Compound, Functional, Remark, E_f relative to Al(s) and H2(g) [eV]
AlH2 on Al/Co-terminated CoAl(110), r²SCAN+rVV10//rev-vdW-DF2, the same calculation in rev-vdW-DF2 missed its lab check; the slab's lower magnetic state isn't used, -1.91